Simulation summary

rev-vdW-DF2 predicts that the Ta3GeSi5 (001) surface (C2) (film thickness 13.2 Å) (remark: doubtful: it includes the strain energy of another functional's geometry) has a surface formation energy of 2.62 J/m^2.

DFT-HSE06 predicts that the Cu2AgAu (110) surface (Pmmm) (film thickness 8.8 Å) (remark: doubtful: it includes the strain energy of another functional's geometry) has a surface formation energy of 1.01 J/m^2.

MS-PBEl gives the (100) surface of GeSe (Imm2) (11.3 Å film) (remark: doubtful: it includes the strain energy of another functional's geometry) a surface formation energy of 0.26 J/m^2.

DFT-PBEsol gives the AlGaNP (11-20) surface (P3m1) (film thickness 3.5 Å) a surface formation energy of 0.41 J/m^2.